[r2SCAN+D4] Cd2Hg2ZnS5 (R3m, rhombohedral) (remark: doubtful): mean electronic relative permittivity = 7.108, long-wavelength refractive index (mean over directions) = 2.666
[PBEsol] MgHgZn2S4 (P3m1, trigonal) (remark: doubtful): mean electronic relative permittivity = 6.309, long-wavelength refractive index (mean over directions) = 2.512
[r²SCAN] HgN2 (C2/m, monoclinic) (remark: doubtful: two programs disagree under PBEsol): mean electronic relative permittivity = 4.688, long-wavelength refractive index (mean over directions) = 2.165
[PBEsol] Ba2SrCaTa2O9 (P-3m1, trigonal): mean electronic relative permittivity = 4.544, long-wavelength refractive index (mean over directions) = 2.132, birefringence (extraordinary less ordinary index) = -0.033
[PBEsol] Au2SnGeBr6 (R-3, rhombohedral) (remark: doubtful): mean electronic relative permittivity = 7.612, long-wavelength refractive index (mean over directions) = 2.759
[PBEsol] Ge2BiGaSe5 (Cm, monoclinic) (remark: doubtful): mean electronic relative permittivity = 21.22, long-wavelength refractive index (mean over directions) = 4.606
[r²SCAN] MgCdZn2TeS3 (Cm, monoclinic): mean electronic relative permittivity = 5.561, long-wavelength refractive index (mean over directions) = 2.358
[AK13] ZnAlSbTe (R3m, rhombohedral), +1% uniaxial strain along [1-100]: mean electronic relative permittivity = 8.145, long-wavelength refractive index (mean over directions) = 2.854
[AM05] BeCd2Se3 (P3m1) (remark: doubtful): mean electronic relative permittivity = 7.232, long-wavelength refractive index (mean over directions) = 2.689
[r2SCAN+D3(BJ)] AgCuAl2S4 (I-42m, tetragonal): mean electronic relative permittivity = 5.671, long-wavelength refractive index (mean over directions) = 2.381
[PBEsol] Ca3SiO5 (P-43m, cubic): mean electronic relative permittivity = 3.371, long-wavelength refractive index (mean over directions) = 1.836, birefringence (extraordinary less ordinary index) = 0.000 [experiment: Ca3SiO5 (alite): refractive index = 1.718 (at 589 nm); Ca3SiO5 (hatrurite, R3m): size of the birefringence = 0.006 (at 589 nm, approximate value, natural mineral)]
[PBEsol] Rb3LaI6 (C2/m, monoclinic): mean electronic relative permittivity = 3.190, long-wavelength refractive index (mean over directions) = 1.786
[PBEsol] MgCd3Se2Te2 (Cmm2, orthorhombic) (remark: doubtful): mean electronic relative permittivity = 7.682, long-wavelength refractive index (mean over directions) = 2.772
[PBEsol] AgZnSO4F (C2/c, monoclinic): mean electronic relative permittivity = 3.251, long-wavelength refractive index (mean over directions) = 1.803
[PBEsol] CsNaAsH (P3m1, trigonal) (remark: doubtful): mean electronic relative permittivity = 5.353, long-wavelength refractive index (mean over directions) = 2.314
[PBEsol] Ba3SrCaO5 (Cm): mean electronic relative permittivity = 4.192, long-wavelength refractive index (mean over directions) = 2.047
[PBEsol] Mo3WO12 (Cm, monoclinic), at 2 GPa (remark: doubtful): mean electronic relative permittivity = 5.992, long-wavelength refractive index (mean over directions) = 2.448
[PBEsol] NaAuF2 (R-3m, rhombohedral): mean electronic relative permittivity = 4.284, long-wavelength refractive index (mean over directions) = 2.070
[PBEsol] MgCdSTe (P3m1, trigonal), -0.5% uniaxial strain along [0001] (remark: doubtful): mean electronic relative permittivity = 6.262, long-wavelength refractive index (mean over directions) = 2.502
[PBEsol] IrAlS (Pmn21) (remark: doubtful): mean electronic relative permittivity = 18.03, mean lattice thermal conductivity at 300 K = 23.32 W/(m K), mean lattice thermal conductivity at 300 K with a single isotope of each element = 23.61 W/(m K), long-wavelength refractive index (mean over directions) = 4.247
[r²SCAN] La2Se2HF (P-6m2, hexagonal): mean electronic relative permittivity = 6.463, long-wavelength refractive index (mean over directions) = 2.542, birefringence (extraordinary less ordinary index) = 0.020
[r²SCAN] Cs2HgFBr3 (Immm, orthorhombic): mean electronic relative permittivity = 3.286, long-wavelength refractive index (mean over directions) = 1.813
[r²SCAN] Ba2SrLa3N3O3 (Cm, monoclinic): mean electronic relative permittivity = 5.721, long-wavelength refractive index (mean over directions) = 2.392
[PBEsol] hexagonal CdS, +2% uniaxial strain along [0001] (remark: doubtful): mean electronic relative permittivity = 6.299, long-wavelength refractive index (mean over directions) = 2.510 [experiment: unstrained CdS (P63mc): refractive index = 2.44 (single crystal, at 633 nm, light polarisation listed as parallel, [100] acoustic wave); unstrained CdS (wurtzite, P63mc): electronic permittivity = 5.2 (averaged)]